Computed values

- Y2FeSi4 in #38: DFT (r2SCAN) (remark: metallic, and in good metals electrons carry most of the heat) bulk over shear modulus 1.40, longitudinal sound speed 6.02 km/s, transverse sound speed 3.64 km/s, mean sound speed 4.03 km/s, Debye temperature 456 K, minimum lattice thermal conductivity 1.1 W/(m K)